DFT results

At the scalar-relativistic r2SCAN level, a two-atom system of uncharged Mn and As in free space (lowest electronic state found, relative to the separate atoms) (remark: not checked against measurements) shows an interaction potential at an internuclear distance of 2 Å of -1.335 eV and an interaction potential at an internuclear distance of 2.2 Å of -1.789 eV.